Simulation summary

K₄ZnU₃N₈ in R-3m
functional: r2SCAN
calculated bandgap energy: 1.18 eV

NiSbO₄ in Imma
functional: r²SCAN+U
E_above_hull: 216 meV atom⁻¹
crystal density: 5.44 g/cm^3
SOC-corrected formation energy: -1.200 eV atom⁻¹

Ni₃CoSe₂S₂ in Cmm2
functional: r²SCAN+SOC
magnetocrystalline anisotropy K: 0.19 MJ/m³
E_MAE: 0.17 meV per magnetic atom
spin-only magnetisation: 0.13 T

Zr2Ni4AlSb in P-3m1
functional: r2SCAN
per-atom electron population of the occupied Sb(5s) states: 1.5
occupied Sb 5s band center relative to the Fermi level: -10.87 eV
per-atom electron population of the occupied Sb(5p) states: 3.7
occupied Sb 5p band center relative to the Fermi level: -4.41 eV